First-principles data

Task: estimate the PBE+D3(BJ) result for a sheet of PtSe2 (two layers, turned 180°, Se over Se).
Answer: lattice constant a 3.703 Å, mean distance to the nearest neighbour 2.516 Å, height between the outermost atoms 8.896 Å and spacing of the two layers' centres 6.239 Å